First-principles data

melt-quenched amorphous P0.1Te0.9 by r2SCAN+rVV10 (remark: a learned potential made the glass; its conductivities tend to be high) => minimum thermal conductivity at 300 K (Cahill-Pohl model) 0.23 W/mK, Cahill-Pohl minimum thermal conductivity at high temperature 0.24 W/mK, compressional wave velocity 2.21 km/s, vT 1.18 km/s